Calculated properties

compound & symmetry & theory & result \\
\hline
CaOsSn4 & I4/mcm & r2SCAN & ρ 8.06 g/cm3; decomposition energy (negative if stable) 79 meV/atom; cohesive energy 4.07 eV/atom; DOS at E$_{F}$ 0.16 per eV per atom \\
K2ZrF6 & C2/c & HSE06 & theoretical energy band gap 8.0 eV \\
CsCO2N4 & P-1 & r2SCAN & ρ 3.16 g/cm3; cohesive energy 4.32 eV/atom \\
Ni$_{4}$CdO$_{8}$ & R-3m, #166 & r²SCAN+U & ρ 5.20 g/cm3 \\
BaI$_{2}$ & Fd-3m, #227 & r2SCAN & theoretical energy band gap 4.4 eV \\
EuLiAs & P-62m, #189 & PBE & ρ 5.76 g/cm3; decomposition energy (negative if stable) -61 meV/atom; cohesive energy 3.22 eV/atom; DOS at E$_{F}$ 0.14 per eV per atom \\
FeTlF$_{6}$ & R-3, #148 & r2SCAN & theoretical minimum vertical gap between the valence and conduction bands 2.47 eV \\
Cs4SrV2O8 & R-3m & PBE & theoretical energy band gap 3.6 eV \\
Sc5NiTl2Pb & Cmcm & r2SCAN & total magnetic moment per atom 0.0 μB per atom \\
CrNi$_{2}$O$_{5}$ & I4$_{1}$/amd, #141 & a study of an altermagnet's splitting in HSE06 (with r²SCAN+U's k-mesh correction) & HSE06-calculated average altermagnetic (AM) splitting of opposite-spin bands 0.066 eV \\
CoBC$_{4}$N$_{4}$ & P4$_{2}$/mmc, #131 & r2SCAN & ρ 1.08 g/cm3; decomposition energy (negative if stable) 432 meV/atom; cohesive energy 5.90 eV/atom \\
CaP$_{4}$O$_{11}$ & P2$_{1}$/c, #14 & r²SCAN+rVV10 & shear modulus G 22 GPa; Young's modulus E 54 GPa \\